| Formula | Symmetry | Theory | Electronic heat capacity coefficient γel [mJ/(mol K²)] |
|---|---|---|---|
| Sc2BeZn3 | R-3m | PBEsol with the coupling to phonons | 18.06 |